Formula & Case & Functional & Remark & Interstitial segregation energy from bulk NiSi$_2$ at the lowest-energy segregation site (negative if exothermic) [eV] \\
\hline
interstitial N at the coincidence interface of Si-terminated NiSi2(111) with O-terminated α-quartz SiO2(0001) & one solute atom per 0.88 nm², matched at 7:4 surface cells, rotated by 19.1°, SiO2 strained by 2.4% and 2.4% & PBEsol & not checked against measurements; an idealized interface, with no sites tried inside the SiO2; the partner has distorted & -2.53 \\